Computed values

DFT-r2SCAN run on CuTaO3 in #12 finished: density ρ = 7.07 g/cc, E_compound − E_competing phases = 42 meV/atom, E_coh per atom = 6.35 eV/atom
DFT-r2SCAN run on Ga5P3Te3 in #25 finished: density ρ = 5.01 g/cc, E_compound − E_competing phases = 43 meV/atom, E_coh per atom = 3.26 eV/atom, DOS at the Fermi level = 0.02 per eV per atom
DFT-r2SCAN run on MgPt3Ga3 in #230 finished: density ρ = 12.13 g/cc, E_compound − E_competing phases = 14 meV/atom, E_coh per atom = 4.62 eV/atom, DOS at the Fermi level = 0.19 per eV per atom
DFT-r2SCAN run on Sr4Nb2O9 in #165 finished: density ρ = 4.94 g/cc, E_compound − E_competing phases = 41 meV/atom, E_coh per atom = 6.17 eV/atom
DFT-r2SCAN run on hexagonal lanthanum(III) oxide in #164 finished: density ρ = 6.58 g/cc, E_compound − E_competing phases = -446 meV/atom, E_coh per atom = 6.96 eV/atom [measured: density 6.58 g/cm³, cohesive energy 7.04 eV per atom]
DFT-r2SCAN run on rocksaline MgMoN2 finished: density ρ = 6.38 g/cc, E_compound − E_competing phases = -217 meV/atom, E_coh per atom = 5.30 eV/atom
r2SCAN+rVV10 run on cuprous azide in #141 finished: density ρ = 3.85 g/cc, E_compound − E_competing phases = 598 meV/atom, E_coh per atom = 4.07 eV/atom [measured: CuN3 (I41/a): density 3.26 g/cm³ (293 K)]
DFT-r2SCAN run on Sc5SbTe5 in #8 finished: density ρ = 5.42 g/cc, E_compound − E_competing phases = 34 meV/atom, E_coh per atom = 4.45 eV/atom, DOS at the Fermi level = 0.47 per eV per atom
DFT-r2SCAN run on 3R-calcium digermanide finished: density ρ = 4.29 g/cc, E_compound − E_competing phases = -47 meV/atom, E_coh per atom = 3.84 eV/atom, DOS at the Fermi level = 0.15 per eV per atom
DFT-r2SCAN run on Ba3ZnO4 in #36 finished: density ρ = 5.75 g/cc, E_compound − E_competing phases = 118 meV/atom, E_coh per atom = 4.77 eV/atom
r2SCAN+U run on NiMn2V3(PO4)6 in #146 finished: density ρ = 3.41 g/cc, E_compound − E_competing phases = 22 meV/atom
DFT-r2SCAN run on Mg2SnSiP4 in #82 finished: density ρ = 2.89 g/cc, E_compound − E_competing phases = 4 meV/atom, E_coh per atom = 3.58 eV/atom
r2SCAN+rVV10 run on Rb2Se5 in #19 finished: density ρ = 4.29 g/cc, E_compound − E_competing phases = -13 meV/atom, E_coh per atom = 2.88 eV/atom
r2SCAN+rVV10 run on antiperovskite Sr3BiN finished: density ρ = 5.74 g/cc, E_compound − E_competing phases = -173 meV/atom, E_coh per atom = 3.75 eV/atom
DFT-r2SCAN run on Cs3Hg6Tl in #166 finished: density ρ = 7.29 g/cc, E_compound − E_competing phases = 33 meV/atom, E_coh per atom = 0.92 eV/atom, DOS at the Fermi level = 0.73 per eV per atom
DFT-r2SCAN run on titanyl fluoride in #123 finished: density ρ = 3.03 g/cc, E_compound − E_competing phases = 109 meV/atom, E_coh per atom = 5.78 eV/atom [measured: TiOF2 (cubic, Pm-3m): density 3.09 g/cm³ (X-ray diffraction)]
DFT-r2SCAN run on Ti2Be2Ga in #127 finished: density ρ = 4.73 g/cc, E_compound − E_competing phases = 13 meV/atom, E_coh per atom = 4.32 eV/atom, DOS at the Fermi level = 0.41 per eV per atom
DFT-r2SCAN run on hexagonal lanthanum oxysulphide finished: density ρ = 5.72 g/cc, E_compound − E_competing phases = -121 meV/atom, E_coh per atom = 6.75 eV/atom [measured: density 5.81 g/cm³ (hexagonal)]
r2SCAN+rVV10 run on ScSeS in Cmcm finished: density ρ = 3.96 g/cc, E_compound − E_competing phases = 78 meV/atom, E_coh per atom = 5.03 eV/atom, DOS at the Fermi level = 0.09 per eV per atom
r2SCAN+rVV10 run on CsTl4Sb2 in #166 finished: density ρ = 7.85 g/cc, E_compound − E_competing phases = 79 meV/atom, E_coh per atom = 2.38 eV/atom, DOS at the Fermi level = 0.47 per eV per atom
DFT-r2SCAN run on Hf5Sn3O in #193 finished: density ρ = 12.26 g/cc, E_compound − E_competing phases = 65 meV/atom, E_coh per atom = 5.87 eV/atom, DOS at the Fermi level = 0.48 per eV per atom
r2SCAN+rVV10 run on CdSnSe in Cmme finished: density ρ = 6.70 g/cc, E_compound − E_competing phases = 267 meV/atom, E_coh per atom = 2.72 eV/atom, DOS at the Fermi level = 0.18 per eV per atom
r2SCAN+rVV10 run on AgZnInTe3 in #122 finished: density ρ = 5.88 g/cc, E_compound − E_competing phases = 10 meV/atom, E_coh per atom = 2.89 eV/atom
DFT-r2SCAN run on Fe2CoB2 in #127 finished: density ρ = 7.36 g/cc, E_compound − E_competing phases = 27 meV/atom, E_coh per atom = 5.52 eV/atom, DOS at the Fermi level = 0.51 per eV per atom
r2SCAN+U run on Zn2CoV2O8 in #64 finished: density ρ = 4.84 g/cc, E_compound − E_competing phases = -1 meV/atom
DFT-r2SCAN run on Ti3NbN4 in #221 finished: density ρ = 6.18 g/cc, E_compound − E_competing phases = 61 meV/atom, E_coh per atom = 6.68 eV/atom, DOS at the Fermi level = 0.43 per eV per atom
r2SCAN+rVV10 run on La4Pt2Bi in #63 finished: density ρ = 8.64 g/cc, E_compound − E_competing phases = 52 meV/atom, E_coh per atom = 5.59 eV/atom, DOS at the Fermi level = 0.65 per eV per atom
DFT-r2SCAN run on skutterudite Sn3Ir2Se3 in R-3 finished: density ρ = 8.85 g/cc, E_compound − E_competing phases = -71 meV/atom, E_coh per atom = 4.48 eV/atom [measured: density 9.054 g/cm³ (rhombohedral, calculated from X-ray cell)]
optB86b-vdW run on Rb2GeBr2F4 in I4/mmm finished: density ρ = 3.58 g/cc, E_compound − E_competing phases = 39 meV/atom
DFT-r2SCAN run on Lu2Se in #194 finished: density ρ = 9.28 g/cc, E_compound − E_competing phases = 31 meV/atom, E_coh per atom = 4.90 eV/atom, DOS at the Fermi level = 0.62 per eV per atom
DFT-r2SCAN run on ordered GaSb0.5P0.5 in #122 finished: density ρ = 5.03 g/cc, E_compound − E_competing phases = 37 meV/atom, E_coh per atom = 3.24 eV/atom
r2SCAN+rVV10 run on ZrAl2Ge in #139 finished: density ρ = 5.26 g/cc, E_compound − E_competing phases = 30 meV/atom, E_coh per atom = 4.87 eV/atom, DOS at the Fermi level = 0.40 per eV per atom